Crystal	Case	Method	Remark	Result
the gas-phase reaction Ni(dmap)2 + H2 → NiH(dmap) + Hdmap	dmap: 1-dimethylamino-2-propoxo	PBE0-D3(BJ)	not checked against measurements; a ground state's spin is unsure	reaction enthalpy ΔHr at T = 298 K 139.0 kJ/mol; reaction entropy at a temperature of 298 K and a pressure of 1 bar 123 J/(mol K)
gas-phase reaction SiI(CH3)3 → SiI(CH3)2 + CH3	-	r2SCAN+rVV10//PBE0-D3(BJ)	not checked against measurements	reaction enthalpy ΔrH at T = 298 K 350.9 kJ/mol
ligand-exchange pathway from SiH2I2 + BH3 to SiH3I + BH2I in the gas phase	-	CCSD(T)//ωB97X-D3(BJ)	not checked against measurements	enthalpy change of the reaction at 298 K 0.4 kJ/mol
gas-phase reaction Rh(MeCp)(chd) → Rh(MeCp) + chd	chd: 1,3-cyclohexadiene	r2SCAN-D4//PBE0-D3(BJ)	not checked against measurements	reaction enthalpy ΔrH at T = 298 K 354.2 kJ/mol
the gas-phase addition MoO2Br2 + SiH4 → MoH(O)(SiH3O)Br2	-	r2SCAN-D4//ωB97X-D3(BJ)	not checked against measurements	enthalpy change of the reaction at 298 K -35.3 kJ/mol
gas-phase reaction Al(CH3CH(CH3)O)(CH3)2 + cyclo[OSiH2OSiH2OSiH2OSiH2] → Al(OSiH2OSiH2OSiH2OSiH2CH3)(CH3CH(CH3)O)(CH3)	second reactant: a molecular model of a siloxane ring of four Si; surface modeled: silica	PW6B95-D3(BJ)//ωB97X-D3(BJ)	not checked against measurements; the new group bends back onto the metal, which a surface may not allow	enthalpy change of the reaction at 298 K -144.5 kJ/mol
gas-phase protolysis Ru(EtCp)(dmpd) + N2H4 → Ru(NH2NH)(EtCp) + Hdmpd	Hdmpd: 2,4-dimethyl-1,3-pentadiene, dmpd: 2,4-dimethylpentadienyl	PW6B95-D3(BJ)//ωB97X-D3(BJ)	the same calculation in ωB97M-V missed its lab check on transition metals' reaction enthalpies	enthalpy change of the reaction at 298 K 146.3 kJ/mol
vapor-phase conversion of WBr5 and CH3 into WBr4 and CH3Br by an abstraction mechanism	-	PBE0-D3(BJ)//ωB97X-D3(BJ)	the same calculation in ωB97M-V missed its lab check on transition metals' reaction enthalpies; strong spin-orbit coupling is left out	enthalpy change of the reaction at 298 K -109.0 kJ/mol
gas-phase proton-transfer reaction MoBr4 + HI → MoBr3I + HBr	-	PBE0-D3(BJ)//ωB97X-D3(BJ)	the same calculation in ωB97M-V missed its lab check on transition metals' reaction enthalpies	enthalpy change of the reaction at 298 K -2.4 kJ/mol
the gas-phase addition RuOF4 + H2 → RuH(OH)F4	-	PW6B95-D3(BJ)//ωB97X-D3(BJ) (ωB97X-V for some structures)	not checked against measurements; spin-contaminated; a species has a lower, rearranged form	enthalpy change of the reaction at 298 K 55.6 kJ/mol
the gas-phase oxygen transfer RhCl(PF3) + N2O → RhOCl(PF3) + N2	-	PBE0-D3(BJ)//ωB97X-D3(BJ)	the same calculation in ωB97M-V missed its lab check on transition metals' reaction enthalpies	enthalpy change of the reaction at 298 K -127.0 kJ/mol
gas-phase reaction Pb(OiPr)4 → Pb(OH)(OiPr)3 + propene	-	ωB97M-V//PBE0-D3(BJ)	not checked against measurements	reaction enthalpy ΔHr at T = 298 K 69.3 kJ/mol; reaction Gibbs free energy at 298 K and 1 bar 7 kJ/mol; reaction Gibbs free energy at 500 K and 1 bar -38 kJ/mol; reaction Gibbs free energy at 700 K and 1 bar -83 kJ/mol
the gas-phase reaction MoO2Br2 + SiCl(OSiH3)3 → MoO(OSi(OSiH3)3)Br2Cl	second reactant: a molecular model of a chloride; surface modeled: silica	ωB97M-V//ωB97X-D3(BJ)	not checked against measurements; the new group bends back onto the metal, which a surface may not allow	enthalpy change of the reaction at 298 K -39.9 kJ/mol; Gibbs free energy of reaction at 100 °C and 1 bar 43.8 kJ/mol; Gibbs free energy of reaction at 200 °C and 1 bar 65.9 kJ/mol; Gibbs free energy of reaction at 300 °C and 1 bar 87.8 kJ/mol; Gibbs free energy of reaction at 400 °C and 1 bar 109.3 kJ/mol
gas-phase reaction Ir(acac)3 + H2 → IrH(acac)2 + Hacac	acac: acetylacetonato	ωB97M-V//PBE0-D3(BJ)	not checked against measurements	reaction enthalpy ΔHr at T = 298 K 77.7 kJ/mol; reaction Gibbs free energy at 298 K and 1 bar 47 kJ/mol; reaction Gibbs free energy at 500 K and 1 bar 24 kJ/mol; reaction Gibbs free energy at 700 K and 1 bar 2 kJ/mol
gas-phase reaction Hf(CH3)2Cp2 + Si(OH)(OSiH3)3 → Hf(OSi(OSiH3)3)(CH3)2Cp + CpH	second reactant: a molecular model of a lone silanol; surface modeled: silica	r2SCAN-D4//ωB97X-D3(BJ)	not checked against measurements	enthalpy change of the reaction at 298 K -20.9 kJ/mol
ligand-exchange pathway from Rh(CH2CHCH2)3 + Al(CH3)2Cl to Rh(CH2CHCH2)2Cl + Al(CH2CHCH2)(CH3)2 in the gas phase	-	ωB97M-V//ωB97X-D3(BJ)	not checked against measurements	enthalpy change of the reaction at 298 K 115.7 kJ/mol; Gibbs free energy of reaction at 100 °C and 1 bar 106.2 kJ/mol; Gibbs free energy of reaction at 200 °C and 1 bar 103.9 kJ/mol; Gibbs free energy of reaction at 300 °C and 1 bar 101.5 kJ/mol; Gibbs free energy of reaction at 400 °C and 1 bar 99.2 kJ/mol
gas-phase reaction Zr(nPr)4 → ZrH(nPr)3 + propene	-	CCSD(T)//PBE0-D3(BJ)	not checked against measurements	reaction enthalpy ΔHr at T = 298 K 111.2 kJ/mol
the gas-phase oxidative addition MoCl4 + Si2H6 → Mo(SiH3)2Cl4	-	PBE0-D3(BJ)//ωB97X-D3(BJ)	the same calculation in ωB97M-V missed its lab check on transition metals' reaction enthalpies	enthalpy change of the reaction at 298 K 104.9 kJ/mol
ligand-exchange pathway from BBr3 + Si2H6 to BHBr2 + SiH3SiH2Br in the gas phase	-	r2SCAN-D4//ωB97X-D3(BJ)	not checked against measurements	enthalpy change of the reaction at 298 K -19.4 kJ/mol
gas-phase reaction TaI5 + SiH4 → TaHI4 + SiH3I	-	PBE0-D3(BJ)	not checked against measurements	reaction enthalpy ΔHr at T = 298 K 25.8 kJ/mol; reaction entropy at a temperature of 298 K and a pressure of 1 bar 31 J/(mol K)
gas-phase reaction PdCp(allyl) + H2 → PdCpH + propene	-	PBE0-D3(BJ)	not checked against measurements	reaction enthalpy ΔHr at T = 298 K 119.3 kJ/mol; reaction entropy at a temperature of 298 K and a pressure of 1 bar 75 J/(mol K)
the gas-phase reaction Ir(acac)(cod) → Ir(cyclo[CH2CH2CHCHCH2CHCHCH])(acac) + H	acac: acetylacetonate, cod: 1,5-cyclooctadiene	rev-vdW-DF2//PBE0-D3(BJ)	not checked against measurements	reaction enthalpy ΔrH at T = 298 K 369.0 kJ/mol
the gas-phase reaction BMe2(NHMe) → BHMe2 + HN=CH2	-	PBE0-D3(BJ)	not checked against measurements	reaction enthalpy ΔHr at T = 298 K 258.7 kJ/mol; reaction entropy at a temperature of 298 K and a pressure of 1 bar 169 J/(mol K)
ligand-exchange pathway from MoF6 + BH3 to MoHF5 + BH2F in the gas phase	-	ωB97M-V//ωB97X-D3(BJ)	not checked against measurements	enthalpy change of the reaction at 298 K -37.9 kJ/mol; Gibbs free energy of reaction at 100 °C and 1 bar -51.6 kJ/mol; Gibbs free energy of reaction at 200 °C and 1 bar -54.9 kJ/mol; Gibbs free energy of reaction at 300 °C and 1 bar -58.2 kJ/mol; Gibbs free energy of reaction at 400 °C and 1 bar -61.3 kJ/mol